Crystal; System; Method; Remark; Result
gaseous PO2I; name: iododioxophosphorus; G0W0@ωB97X-D3(BJ)//ωB97X-D3(BJ); not checked against measurements; "binding energy of occupied level 10, counted from the highest, with levels of like energy grouped 23.4 eV; binding energy of occupied level 11, counted from the highest, with levels of like energy grouped 31.0 eV; binding energy of occupied level 12, counted from the highest, with levels of like energy grouped 32.5 eV"
gaseous AsF2Cl; name: chlorodifluoroarsine; G0W0@ωB97X-D3(BJ)//ωB97X-D3(BJ); not checked against measurements; "binding energy of occupied level 10, counted from the highest, with levels of like energy grouped 21.3 eV; binding energy of occupied level 11, counted from the highest, with levels of like energy grouped 25.8 eV; binding energy of occupied level 12, counted from the highest, with levels of like energy grouped 37.3 eV"
gaseous CF2Cl2; name: dichlorodifluoromethane; G0W0@ωB97X-D3(BJ)//ωB97X-D3(BJ); not checked against measurements; "binding energy of occupied level 10, counted from the highest, with levels of like energy grouped 20.5 eV; binding energy of occupied level 11, counted from the highest, with levels of like energy grouped 22.9 eV; binding energy of occupied level 12, counted from the highest, with levels of like energy grouped 26.4 eV; binding energy of occupied level 13, counted from the highest, with levels of like energy grouped 28.7 eV; binding energy of occupied level 14, counted from the highest, with levels of like energy grouped 38.9 eV; binding energy of occupied level 15, counted from the highest, with levels of like energy grouped 40.8 eV"